DFT results

crystal; symmetry; theory; formation energy [eV/atom]
NiPtTe₃; R3̄m; r2SCAN+rVV10; -0.30
MgW₂Rh₉; P4/mmm; r2SCAN meta-GGA; -0.28
chromium uranate (CrUO₄); Pbcn; r2SCAN+U; -3.05
Sr3Bi4; Cmcm; r2SCAN+rVV10; -0.87
Tl₂TcClF₅; I4mm; r2SCAN meta-GGA; -2.11
Be₂PH; Pm; r2SCAN meta-GGA; -0.23
Tl₂HgHfCl₆; R3; r2SCAN+rVV10; -1.55
K₂AgNiCl₆; I4/m; r2SCAN+U; -1.36
Nb₈Sn₂Ge; C2/m; r2SCAN meta-GGA; -0.19
Na₆W₆O₁₉(SeO₃)₂; C2; r2SCAN meta-GGA; -2.12
SrAu₂ZnSn; I4̄m2; r2SCAN meta-GGA; -0.55
Ba₂LaTaO₆; Fm3̄m; r2SCAN meta-GGA; -3.35
Sc₄RhAg; F4̄3m; r2SCAN meta-GGA; -0.48
Mo₂Cr₄Ge₃C₃; C2/c; r2SCAN meta-GGA; -0.04
AgCu2ZrCl8; P-1; r2SCAN+rVV10; -1.30
orthorhombic perovskite silver niobium oxide; Pbcm; r2SCAN meta-GGA; -2.08